formula	symmetry	case	method	remark	result
free pair of neutral iron and cadmium atoms	-	lowest electronic state found, positive if the Cd end is positive	scalar-relativistic r2SCAN	-	μ at 2.2 Å separation -0.26 D; μ at 2.4 Å separation -0.16 D; μ at 2.6 Å separation 0.50 D
free pair of neutral lithium and carbon atoms	-	lowest electronic state found, spin-unrestricted	scalar-relativistic r2SCAN	-	⟨S²⟩ value at R = 1.2 Å 3.75; ⟨S²⟩ value at R = 1.3 Å 3.75; ⟨S²⟩ value at R = 1.4 Å 3.75; ⟨S²⟩ value at R = 1.5 Å 3.75
gas-phase addition MoO2(acac)2 + HCl → MoO(acac)2(OH)Cl	-	acac: acetylacetonate	transition-state theory with Eckart tunneling on PW6B95-D3(BJ)//ωB97X-D3(BJ)	not checked against measurements; part of the path wasn't followed, so the barrier may be higher; may be far slower at low pressure	base-10 logarithm of the limiting high-pressure rate constant k_∞ in cm³ molecule⁻¹ s⁻¹ at 100 °C -24.2; base-10 logarithm of the limiting high-pressure rate constant k_∞ in cm³ molecule⁻¹ s⁻¹ at 200 °C -22.1; base-10 logarithm of the limiting high-pressure rate constant k_∞ in cm³ molecule⁻¹ s⁻¹ at 300 °C -20.7; base-10 logarithm of the limiting high-pressure rate constant k_∞ in cm³ molecule⁻¹ s⁻¹ at 400 °C -19.7
amorphous In-Ga-Zn oxide (In:Ga:Zn = 10:1:1)	-	In atom (bonded to 5 O; 2.26 Å from the defect) at an O vacancy (charge +2; the missing O was bonded to 3 In; nearest metals In at 1.7 Å, In at 2.3 Å, In at 2.4 Å, In at 3.1 Å and In at 3.3 Å)	LAK on r2SCAN geometries	such values missed their lab check, which had only other elements; a learned potential made the glass; includes a lasting rearrangement of the glass	C_Q (e²qQ/h) of ¹¹⁵In 233 MHz
clean RuAl(110)	-	surface Ru atom (bonded to 6 Al and 4 Ru, and to F of the adsorbate; level with the adsorbate-free surface's top heavy atom; one of 2 alike) beside reacted SF6 (split into F3S (on Ru), 2 × F (on Al and Ru) and F (on Al)), coverage 1.00 per nm²	PBEsol ΔSCF on r2SCAN+rVV10 geometries	its lab check passed, but had no case like this; its calibration, in a metal, may not carry over; other products may be lower	BE(Ru 3d5/2) relative to the Fermi edge with single-line experimental calibration 278.60 eV
fcc Au	-	-	r2SCAN	not checked against measurements	Au s-orbital share of the PDOS at E_F 44 %; Au-p fraction of the projected DOS at the Fermi energy 21 %; Au d contribution to the projected density of states at the Fermi level 35 %
non-crystalline Al2O3 carrying 7.2 OH per nm² of surface	-	C atom (bonded to H and 2 C; one of 5 alike) of intact adsorbed benzaldehyde, coverage 0.90 per nm²	r2SCAN+rVV10	one small patch, and a learned potential made the glass; the surface is metastable, as it has a lower form	length of the C–H bond 1.08 Å; length of the shortest carbon–carbon bond 1.39 Å; largest bond length d(C–C) 1.40 Å; height z (z = 0 at the top heavy atom of the adsorbate-free surface) 1.2 Å
geminal-silanol-terminated α-quartz SiO2(0001) (9.7 OH nm⁻²)	-	etch step (*O)SiF3 + H2S(g) → *OH + SiF3(SH)(g) (H2S breaking the last Si-O back bond; once the site has reacted with 1 HF), 1.44 nm² cell	HSE06-D3(BJ)//r2SCAN+rVV10 with a ωB97M-V cluster correction	r2SCAN+rVV10 missed its lab check on barriers	forward barrier from the adsorbed state 2.09 eV; barrier height relative to the separated reactants 1.65 eV; ΔE‡_rev (adsorbed products → TS) 1.33 eV
gas-phase dissociative ionization e⁻ + Mo(NtBu)(OH)2 → Mo(NtBu)(OH)⁺ + OH + 2 e⁻	-	-	r2SCAN-D4//ωB97X-D3(BJ)	not checked against measurements; a ground state's spin is unsure	minimum energy thermochemically required for the reaction at 0 K 11.02 eV
free pair of neutral helium and iron atoms	-	lowest electronic state found, positive if the Fe end is positive	scalar-relativistic r2SCAN	-	μ at 0.6 Å separation 2.13 D; μ at 0.7 Å separation 1.97 D; μ at 0.8 Å separation 1.63 D; μ at 0.9 Å separation 1.11 D; μ at 1 Å separation 0.42 D; μ at 1.1 Å separation -0.33 D
clean Pt(111)	-	reaction [C2H4O]H* + MoCl5 → [C2H4O]MoCl4* + HCl at a full inhibitor layer of ethanol (bound by EtOH → C2H5O* + ½ H2; 4.2 per nm²), 1.67 nm² cell	rev-vdW-DF2//r2SCAN+rVV10	not checked against measurements; the reference layer relaxed to a lower form	TS energy relative to separated reactants 0.21 eV; activation energy E_a referenced to the adsorbed state 1.00 eV; net reaction energy with reactants and products at infinite separation -0.01 eV
dissociation of adsorbed SiFI into adsorbed SiI and an adsorbed F atom on Ni-terminated δ-Ni2Si(100) (axes b < a < c)	-	-	optB88-vdW//rev-vdW-DF2	the same calculation in rev-vdW-DF2 missed its lab check; an adsorbate has partly split	activation energy (E_a) relative to the adsorbed reactant state 1.26 eV
aqueous-phase [Fe(NO3)(H2O)5]+	-	octahedral, quintet, ligand bound by 1 O; ligand, in any protonation state: nitrate	B3LYP-D4/C-PCM with no outer waters	-	O–H bond length for the most positively charged H 0.971 Å; ZPE 360.5 kJ/mol; coordination number of iron 6
reaction Ru(C6H6)(chd)(g) → Ru(s) + 17/2 C(s) + 7/2 CH4(g)	-	chd: 1,3-cyclohexadiene	RPBE//rev-vdW-DF2	this method missed its lab check, putting depositions too far uphill	electronic energy of reaction -4.44 eV; reaction free energy at 200 °C with each gas at 1 bar -6.05 eV; reaction free energy at 300 °C with each gas at 1 bar -6.35 eV; reaction free energy at 400 °C with each gas at 1 bar -6.63 eV
interstitial O in amorphous In-Ga-O with an In/Ga atomic ratio of 1/2	-	at a site where it rests at charge 0 as a peroxide ion, with O bonded to Ga at 1.88 Å, Ga at 2.12 Å, and O bonded to Ga at 2.00 Å, Ga at 2.01 Å	DD-PBE0	a learned potential made the glass; not checked against measurements, and a related check on crystals missed; a single hole may be bound too weakly; one site in one model; includes a lasting rearrangement of the glass	effective correlation energy U_eff -0.02 eV
Ag in place of one W atom 3.1 Å below the Si-terminated tetragonal WSi2(112) surface	-	-	r2SCAN+rVV10 on rescaled rev-vdW-DF2 geometries	the same calculation in rev-vdW-DF2 missed its lab check on pure metals	Ag-for-W substitution energy vs. solid silver and tungsten 2.98 eV; segregation energy relative to the equivalent site 5.1 Å below the surface (negative if this site is favored) -0.59 eV
interstitial H in amorphous In-Zn oxide (In:Zn = 1:2)	-	156-atom sample no. 5, Fermi level at the conduction band minimum, against ½H2	HSE06 (relaxed in HSE06)	a learned potential made the glass; the activation energy is too high, to judge by measurements	formation plus migration energy for long-range diffusion, from the lowest-energy site, charge state +1 0.04 eV
reaction Ir(EtCp)(cod)* → Ir(cod)* + (EtCp)* on Ir(111) precovered with 1.2 (EtCp) per nm²	-	1.61 nm² cell, cod: 1,5-cyclooctadiene	RPBE//rev-vdW-DF2	the barrier may be too high, as the path starts above the reactants' lowest state; the saddle is mainly another motion than the bond's breaking; the reactant is unbound in this method, so this means little	activation energy (E_a) relative to the adsorbed reactant state 1.54 eV
freestanding ZrO2 membrane with (001) faces and 6 cation layers, derived from the polar oIII polymorph (Pca2_1)	-	polar axis c, with 1 × (3 O replaced by 2 N) on each face per 27 Å² cell, faces named by its polarization as cut	r2SCAN+rVV10	not checked against measurements; the film left that phase as it relaxed, and what it became depends on the search	average cation Bader charge in cation layer 1 (counted from the positive polar surface) 2.49 e; average cation Bader charge in cation layer 2 (counted from the positive polar surface) 2.53 e; average cation Bader charge in cation layer 3 (counted from the positive polar surface) 2.67 e; average cation Bader charge in cation layer 4 (counted from the positive polar surface) 2.63 e; average cation Bader charge in cation layer 5 (counted from the positive polar surface) 2.55 e; average cation Bader charge in cation layer 6 (counted from the positive polar surface) 2.53 e
GaTe/α-In2Se3 heterostructure (GaSe-type monolayer on polar monolayer)	-	1×1 on 1×1 cells, the polar layer strained to fit, the polar layer's dipole towards GaSe-type GaTe, which lies on its fourfold side	r2SCAN+rVV10	not checked against measurements	conduction band offset (GaSe-type GaTe's edge minus the polar layer's) 0.281 eV; conduction band edge of GaSe-type GaTe relative to the vacuum below the polar layer -5.215 eV
low-density amorphous InGaZnO4 (4.75 g/cm³)	-	O atom (bonded to 1 In and 3 Zn; 3.28 Å from the defect) at an O vacancy (charge 0; the missing O was bonded to 1 In, 1 Ga and 1 Zn; nearest metals In at 1.6 Å, Ga at 1.7 Å, Zn at 1.8 Å, In at 3.7 Å and Zn at 4.0 Å)	LAK on r2SCAN geometries	such values missed their lab check; a learned potential made the glass	¹⁷O quadrupolar coupling constant C_Q 1.60 MHz
disordered RuO2 layer on Ru(0001), with 3.8 OH per nm² (a model of ruthenium's native oxide)	-	reaction O-[C3H9Si]* + Hf(NMe2)4 → O-Hf(NMe2)3* + [C3H9Si]NMe2 (Hf(NMe2)4 = tetrakis(dimethylamido)hafnium) at a full inhibitor layer of (dimethylamino)trimethylsilane (bound by SiMe3(NMe2) + H* → SiC3H9* + C2H7N; 2.5 per nm²), 1.57 nm² cell	r2SCAN+rVV10	not checked against measurements; a structure isn't fully relaxed; from a constrained structure, not a true saddle; one patch of a glass that a learned potential made; the true top may be higher	TS energy relative to separated reactants 1.51 eV; activation energy E_a referenced to the adsorbed state 2.23 eV
Al2 Ti1	No. 65	0.2 at.% excess Ti, with the a axis shorter than b	PBEsol + transition-state theory with r2SCAN vibrations	the same calculation in r2SCAN missed its lab check on diffusion in compounds; a lower path may exist	activation energy for net-transport (not tracer) diffusion of Ti along the a axis at 300 °C 2.47 eV; log10 of the mass-transport (non-tracer) diffusion coefficient of Ti along the a axis in cm²/s at 100 °C -37.8; log10 of the mass-transport (non-tracer) diffusion coefficient of Ti along the a axis in cm²/s at 300 °C -26.1; log10 of the mass-transport (non-tracer) diffusion coefficient of Ti along the a axis in cm²/s at 400 °C -22.9
Ta at the Σ17 (530)[001] symmetrical tilt grain boundary in body-centred cubic Mo	-	one solute atom per 0.87 nm²	RPBE	only its sign in r2SCAN was checked against measurements	change in Griffith work of interfacial separation per solute atom (Rice-Wang, negative if embrittling), solute kept at the site where cleavage finds it 0.16 eV
TiN	Fm-3m	in tension along [210], other stresses relaxed	PBEsol	the same calculation in r2SCAN missed its lab check; in r2SCAN an instability sets in before the peak	ideal tensile strength (ITS, first local maximum in true stress) 39.3 GPa
zinc blende GaN with Zn on 8.33% of the cation sites and Ta on 4.17% of the cation sites	-	stress-free, one quasi-random Ga42Zn4Ta2N48 cell	LDA	not checked against measurements	a-axis lattice constant 4.480 Å
a-Al2SiO5	-	one H2O molecule, at one cell's bottleneck, in a ring of 6 Al, 3 Si and 9 O atoms, centred 1.45 Å from the nearest atom of the undisturbed glass, closest contact H to O 1.65 Å	rev-vdW-DF2 on r2SCAN+rVV10 geometries	not checked against measurements; a learned potential made the glass; bonds of the glass change; for the intact gas, which may also react with the glass; one of the path's saddles is unconfirmed, so the barrier may be too low; a lower path may be missing	gas permeation barrier, taken as the maximum insertion energy along the easiest path through the glass with respect to the free gas 0.97 eV; percolation barrier for diffusion through the glass, measured from the deepest site 2.07 eV
As1 B1	No. 216	γ-line for a rigid shift of 1/2[1-10] on the (111) plane, in the shuffle set, under 2% tensile biaxial strain in the plane	r2SCAN	not checked against measurements	unstable stacking fault energy γ_usf with in-plane relaxation also allowed 2946 mJ/m²; u_max/u_slip on the γ-line, relaxed both normal to the plane and sideways 0.5
Sc-doped wurtzite GaN with Sc on 8.33% of cation sites	-	(0001) film at -1% biaxial strain, one quasi-random Ga44Sc4N48 cell, single domain	r2SCAN+rVV10	this method missed its lab check	clamped-film piezoelectric coefficient d33,f along the film normal 2.19 pm/V
amorphous indium-gallium oxide (3:1 In:Ga)	-	metal atom (of those within 4 Å) whose 1s level changes most at an O vacancy (charge +2)	HSE06 ΔSCF on r2SCAN geometries	not checked against measurements; a learned potential made the glass; without the cell's charged background, about 0.2 eV higher per unit of positive charge; some sites include a lasting rearrangement of the glass	average In 3d chemical shift for indium bonded to 5 O (7 sites, relative to the mean indium binding energy in the defect-free film) 0.23 eV; average In 3d chemical shift for indium bonded to 6 O (3 sites, relative to the mean indium binding energy in the defect-free film) 0.36 eV
gas-phase reaction Ti(N(CH3)2)4 + cyclo[CH2SiH2CH2SiH2] → Ti(CH2SiH2CH2SiH2N(CH3)2)(N(CH3)2)3	-	second reactant: a molecular model of a carbosilane ring of two Si; surface modeled: a low-k organosilicate	PBE0-D3(BJ)//ωB97X-D3(BJ)	not checked against measurements; another of the model's groups binds in the highest saddle, which may lie too low	enthalpy of the singlet transition state relative to the separated reactants at 298 K 60.5 kJ/mol
Cu	No. 225	S_i diffusion	r2SCAN+rVV10 + harmonic transition-state theory on rescaled r2SCAN geometries and vibrations	not checked against measurements; the small cell strains the saddle, raising its energy; most of the impurity would be trapped at vacancies, so a measured diffusivity would be lower	log₁₀[D(100 °C)/(m² s⁻¹)] -14.8; log₁₀[D(400 °C)/(m² s⁻¹)] -10.9; log₁₀[D(800 °C)/(m² s⁻¹)] -9.1; diffusion activation energy Q (from the slope of the Arrhenius plot at 400 °C) 0.64 eV; log₁₀[D₀/(m² s⁻¹)] at 400 °C -6.1